First-principles data

reaction Ni(Me-amd)2* + H* → Ni(Me-amd)* + HMe-amd* on Al/Ni-terminated NiAl(110), HMe-amd: N,N'-dimethylacetamidine, Me-amd: N,N'-dimethylacetamidinate / optB88-vdW//rev-vdW-DF2 (remark: the same calculation in rev-vdW-DF2 missed its lab check; the saddle is only one stage's, and another may be higher; DFT didn't follow the whole path) / activation barrier with respect to the separately adsorbed reactants: 1.24 eV
the reaction CH3C(O)NCH2* + O* → CH3C(O)NCH* + OH* on Ru(10-15) / r²SCAN+rVV10//rev-vdW-DF2 (remark: the same calculation in rev-vdW-DF2 missed its lab check) / activation barrier with respect to the separately adsorbed reactants: 1.59 eV
reaction Ir(EtCp)* + H* → Ir* + EtCpH* on Ir(211), EtCpH: 1-ethylcyclopentadiene / r²SCAN+rVV10//rev-vdW-DF2 (remark: the same calculation in rev-vdW-DF2 missed its lab check; the saddle is only one stage's, and another may be higher; DFT didn't follow the whole path) / activation barrier with respect to the separately adsorbed reactants: 1.66 eV
the reaction Ti(N(CH3)2)2Cl* + AlH3Cl* → TiH(N(CH3)2)2Cl* + AlH2Cl* on Al-terminated γ-TiAl(110) / rev-vdW-DF2 (remark: this method missed its lab check; a bond is so stretched that an adsorbate may be little more than its pieces) / activation barrier with respect to the separately adsorbed reactants: 0.34 eV
elementary step CH2CH(CH2)O* + O* → CH2CH(CH)O* + OH* on Mo(111) / RPBE//rev-vdW-DF2 / activation barrier with respect to the separately adsorbed reactants: 1.23 eV
the reaction acac* + N2H4* → Hacac* + NH2NH* on Rh(111), Hacac: acetylacetone (enol), acac: acetylacetonate / optB88-vdW//rev-vdW-DF2 (remark: the same calculation in rev-vdW-DF2 missed its lab check; a lower minimum lies just before the saddle) / activation barrier with respect to the separately adsorbed reactants: 0.29 eV
reaction ZrCl2* + H* → ZrCl* + HCl* on Si-terminated ZrSi2(021) (axes c < a < b) / r²SCAN+rVV10//rev-vdW-DF2 (remark: the same calculation in rev-vdW-DF2 missed its lab check; the top lies below the separated reactants or products) / activation barrier with respect to the separately adsorbed reactants: 2.19 eV
reaction Ni(Me-amd)* + O* → Ni* + CH3NC(CH3)(O)NCH3* on Ni(111), Me-amd: N,N'-dimethylacetamidinate / optB88-vdW//rev-vdW-DF2 (remark: the same calculation in rev-vdW-DF2 missed its lab check) / activation barrier with respect to the separately adsorbed reactants: 2.03 eV
H2O(a) + Cl(a) → HCl(a) + OH(a) on NbSi2(10-12) (Si-terminated) / optB88-vdW//rev-vdW-DF2 (remark: the same calculation in rev-vdW-DF2 missed its lab check) / activation barrier with respect to the separately adsorbed reactants: 0.59 eV
β-Mo2N(001) surface reaction Mo(NH)Cl3(ad) + H(ad) → Mo(NH)Cl2(ad) + HCl(ad) (Mo/N termination) / rev-vdW-DF2 (remark: this method missed its lab check; the program warned about an electronic state; the saddle is mainly another motion than the bond's breaking) / activation barrier with respect to the separately adsorbed reactants: 2.72 eV
elementary step CH3C(O)N* + O* → CH2C(O)N* + OH* on Cu(111) / rev-vdW-DF2 (remark: this method missed its lab check) / activation barrier with respect to the separately adsorbed reactants: 1.13 eV
surface reaction MoCl5_ads + Si_ads → MoCl4_ads + SiCl_ads on Si-terminated Mo5Si3(110) / rev-vdW-DF2 (remark: this method missed its lab check; further bonds break past the saddle) / activation barrier with respect to the separately adsorbed reactants: 1.08 eV
reaction of a surface-bound acac ligand with one O adatom yielding surface-bound CH3C(O)CHC(CH2)O and OH on the (0001) face of Co, acac: acetylacetonate / optB88-vdW//rev-vdW-DF2 (remark: the same calculation in rev-vdW-DF2 missed its lab check; the barrier may be too low, as DFT didn't follow the whole path) / activation barrier with respect to the separately adsorbed reactants: 1.10 eV
H2O(a) + Br(a) → HBr(a) + OH(a) on Mo3Si(110) (Si-terminated) / r²SCAN+rVV10//rev-vdW-DF2 (remark: the same calculation in rev-vdW-DF2 missed its lab check) / activation barrier with respect to the separately adsorbed reactants: 0.75 eV
surface reaction NH3(ads) + Cl(ads) → NH2(ads) + HCl(ads) on Si-terminated HfSi(210) (lattice parameters b < c < a) / r²SCAN+rVV10//rev-vdW-DF2 (remark: the same calculation in rev-vdW-DF2 missed its lab check; freeing the products takes more than this barrier; a reactant or product has no intact minimum) / activation barrier with respect to the separately adsorbed reactants: 2.21 eV
reaction of adsorbed SiCH3 with adsorbed H to form adsorbed CH4 and adsorbed Si on Si-terminated PtSi(011) (indexed with b < a < c) / optB88-vdW//rev-vdW-DF2 (remark: the same calculation in rev-vdW-DF2 missed its lab check) / activation barrier with respect to the separately adsorbed reactants: 2.07 eV